Computed values

Formula, Space group, Method, Magnetic anisotropy constant K [MJ/m³], Magnetocrystalline anisotropy energy [meV per magnetic atom]
Cr-Fe-Al compound CrFeAl4, P4/mmm, r²SCAN + spin-orbit coupling, 0.19, 0.047
Sr4Sb2N, I4/mmm, r²SCAN + spin-orbit coupling, 0.11, 0.15